Q: What does r2SCAN shifted to the HSE06 gap give for Na6FeS4 in P6_3mc?
A: The theoretical onset above band gap is 0.02 eV, the onset of direct absorption at 10 per μm is 4.71 eV, the direct absorption at 589 nm is 0.00 per μm and the efficiency of an ideal solar cell 0.5 μm thick by direct absorption is 10.1 %.

Task: estimate the r2SCAN result for Zn7Ga6 in R-3m.
Answer: mean Bader charge (Zn) 0.00 e and mean Bader charge (Ga) 0.00 e

Q: What does r2SCAN give for Y3Cu6Sn5 in Immm?
A: The electrons per atom (filled shells, Y 4d) is 2.2, the band centre from the Fermi level (filled shells, Y 4d) is -2.50 eV, the electrons per atom (filled shells, Cu 3d) is 9.7, the band centre from the Fermi level (filled shells, Cu 3d) is -3.37 eV, the electrons per atom (filled shells, Sn 5s) is 1.4 and the band centre from the Fermi level (filled shells, Sn 5s) is -8.01 eV.

Task: estimate the r2SCAN result for Ta4W3Mn in P4/mmm.
Answer: field gradient Vzz (Mn) -2.82 ×10²¹ V/m², field gradient's asymmetry (Mn) 0.00, quadrupole coupling size (Mn) 22.5 MHz and highest NQR line (Mn) 6.76 MHz

Q: What does r2SCAN+rVV10 shifted to the HSE06 gap give for Sr2(O2)Br3 in C2/m?
A: The refractive index at 589 nm (at 18° from a) is 1.72, the refractive index at 589 nm (at 18° from c) is 1.74 and the refractive index at 589 nm (along b) is 1.79.

Task: estimate the r2SCAN result for CeYP2 in R-3m.
Answer: unscreened plasma energy of free electrons 2.01 eV, lowest plasmon 11.12 eV, sunlight absorbed by an opaque piece 65 %, daylight through a 10 nm film 39 %, width of hyperbolic range 0.00 eV and mean interband ε2 from 800 to 2500 nm 4.3

Task: estimate the r2SCAN shifted to the HSE06 gap result for RbTlGeO2S in P-1.
Answer: onset of direct absorption at 1 per μm 3.27 eV, theoretical onset above band gap 0.13 eV, onset of direct absorption at 10 per μm 3.95 eV, direct absorption at 589 nm 0.00 per μm and efficiency of an ideal solar cell 0.5 μm thick by direct absorption 2.4 %

Task: estimate the r2SCAN result for HfRhIrZn in F-43m.
Answer: unscreened plasma energy of free electrons 2.75 eV, lowest plasmon 15.06 eV, plasmonic quality −ε1/ε2 at 633 nm 0.32, sunlight absorbed by an opaque piece 43 %, daylight through a 10 nm film 33 % and mean interband ε2 from 800 to 2500 nm 48